Calculated properties

## diamond-cubic Ge, N–vacancy pair, at the measured lattice, charge -2, spin 1/2, about Cs symmetry, nucleus: Ge with 3 Ge at 2.48 to 2.53 Å, with the most spin, mean of 2 alike
PBEsol on HSE06 geometries results
remark: probably depends on the cell's size; sensitive to the k-mesh; the isotropic part lacks core polarization
a_iso(⁷³Ge): -130 MHz
anisotropic ⁷³Ge hyperfine coupling constant b (A∥ = a + 2b): -4.35 MHz